Computed values

Task: estimate the MACE-MPA-0 (machine-learned potential) result for Fe2Pt2Pd5 (#12).
Answer: volume 14.9 Å³ per atom

Task: estimate the DFT-r2SCAN result for Sr2Ga2Ge (#12).
Answer: volume 27.1 Å³ per atom

Q: What does DFT-r2SCAN give for ordered In0.5Al0.5P0.5As0.5 (#31)?
A: The volume is 24.2 Å³ per atom.

Task: estimate the PET-OMAD-S (machine-learned potential) result for BaGeTe3 (#2).
Answer: volume 35.7 Å³ per atom

Task: estimate the rev-vdW-DF2 result for Cu2MoCl6 (#148).
Answer: volume 21.6 Å³ per atom

Task: estimate the DFT-HSE06 result for Ca2LaYGa4Ge4 (#12).
Answer: volume 22.9 Å³ per atom

Task: estimate the r2SCAN+SOC result for Ta4V4GaGe3 (#10).
Answer: volume 15.0 Å³ per atom

Task: estimate the SevenNet-l3i5 (machine-learned potential) result for PdAg2 (#62).
Answer: volume 17.3 Å³ per atom